Simulation summary

formula  case  method  remark  piezoelectric constant d33 [pm/V]  piezoelectric constant d31 [pm/V]  piezoelectric constant d15 [pm/V]  piezoelectric constant d33,f of a clamped film (along c) [pm/V]
arsenic-substituted AlN in the wurtzite structure at an anion-site concentration of 2.08%  fully relaxed Al<sub>48</sub>N<sub>47</sub>As supercell, single-domain  r²SCAN  the same calculation in r2SCAN+rVV10 missed its lab check  5.1  -2.0  -2.5  3.97
wurtzite Zn<sub>0.67</sub>Mg<sub>0.33</sub>O in which Na replaces 8.33% of the cations and 4.17% of the O sites are left vacant for charge compensation  σ = 0, monodomain, single SQS configuration, Zn<sub>28</sub>Mg<sub>16</sub>Na<sub>4</sub>O<sub>46</sub>  r²SCAN  the same calculation in r2SCAN+rVV10 missed its lab check  17.0  -7.1  -12.3  9.22
sulfur-substituted ZnO in the wurtzite structure at an anion-site concentration of 8.33%  fully relaxed Zn<sub>48</sub>O<sub>44</sub>S<sub>4</sub> supercell, single-domain  PBEsol  the same calculation in r2SCAN+rVV10 missed its lab check  11.2  -5.7  -13.2  5.65